Simulation summary

With r²SCAN, we obtain for TaSi (Cmcm, #63) a magnetization M of 0.0 Bohr magnetons per atom.
With r²SCAN, we obtain for Ca3WO6 (P21/c) a magnetization M of 0.0 Bohr magnetons per atom.
Calculations on CoPdAs (P4/nmm, #129) with r²SCAN yield a magnetization M of 0.0 Bohr magnetons per atom.
Calculations on Mg4PdAg2Bi (P4/mmm, #123) with r²SCAN yield a magnetization M of 0.0 Bohr magnetons per atom.
With r²SCAN, we obtain for TiCu2P2 (P-3m1, #164) a magnetization M of 0.0 Bohr magnetons per atom.
Calculations on Co3Cu2Be2Al2 (I4/mmm, #139) with GGA-PBEsol yield a magnetization M of 0.0 Bohr magnetons per atom.
With r²SCAN, we obtain for LuSbO4 (C2/c) a magnetization M of 0.0 Bohr magnetons per atom.
With r²SCAN, we obtain for NaBeP (P63/mmc, #194) a magnetization M of 0.0 Bohr magnetons per atom.
Calculations on Rh2H3 (P-3m1, #164) with r²SCAN (remark: the magnetic order is undecided) yield a magnetization M of 0.0 Bohr magnetons per atom.
Calculations on ordered Sr0.5Ca0.5O2 (I41/amd, #141) with HSE yield a magnetization M of 0.0 Bohr magnetons per atom.
With r²SCAN, we obtain for Rb4WO5 (C2, #5) a magnetization M of 0.0 Bohr magnetons per atom.
Calculations on CuAlSi2P4 (I-4, #82) with HSE yield a magnetization M of 0.0 Bohr magnetons per atom.